Au2CsRb (#123) by r2SCAN+D3(BJ) → formation energy -0.30 eV/atom
Al3Bi4In (#156) by r2SCAN meta-GGA → formation energy 0.00 eV/atom
BePb2SSe2 (#164) by HSE06 hybrid DFT (remark: doubtful: it includes the strain energy of another functional's geometry) → formation energy -0.39 eV/atom
Mg4STe3 (R3m) by r2SCAN+SOC (remark: doubtful: it includes the strain energy of another functional's geometry) → formation energy -1.15 eV/atom